Simulation summary

When a S atom occupying an I lattice site in CaINSr in No. 186 (1 out of 8) is calculated with r2SCAN meta-GGA, the net spin magnetisation per cell is 1 Bohr magnetons and the max. atomic spin moment m_s is 0.381 Bohr magnetons. We ran N12 on Ag substituting for Mg (site 1 of 3) in Mg3SeTe2 in Cc (1 in 18) and found that its net spin magnetisation per cell is 0.978 Bohr magnetons and its max. atomic spin moment m_s is 0.153 Bohr magnetons. We ran DFT-LDA on a Nb atom occupying an Ir lattice site in IrO6Sr4 in No. 167 (1 out of 4) and found that its net spin magnetisation per cell is 2 Bohr magnetons and its max. atomic spin moment m_s is 0.531 Bohr magnetons. When the neutral As self-interstitial in Al7As6Sb in No. 160 (42-atom supercell) is calculated with r2SCAN meta-GGA, the net spin magnetisation per cell is 1 Bohr magnetons and the max. atomic spin moment m_s is 0.305 Bohr magnetons. When a W atom occupying an I lattice site (site 2 of 4) in AuI4NaO12 in No. 1 (1 out of 8) is calculated with r2SCAN meta-GGA, the net spin magnetisation per cell is 1 Bohr magnetons and the max. atomic spin moment m_s is 0.504 Bohr magnetons. When a P atom occupying an O lattice site (3-fold site) in InO6SbSr2 in No. 12 (1 out of 18) is calculated with r2SCAN+D4, the net spin magnetisation per cell is 1 Bohr magnetons and the max. atomic spin moment m_s is 0.482 Bohr magnetons. When a Bi atom occupying a S lattice site in GeS2 (germanium(IV) sulfide) in No. 122 (1 out of 20) is calculated with r2SCAN+D3(BJ), the net spin magnetisation per cell is 1 Bohr magnetons and the max. atomic spin moment m_s is 0.352 Bohr magnetons. We ran SOGGA on a Br atom occupying a Te lattice site in Ag2CdS3SiTe in No. 8 (1 out of 4) (remark: doubtful) and found that its net spin magnetisation per cell is 0.159 Bohr magnetons and its max. atomic spin moment m_s is 0.029 Bohr magnetons.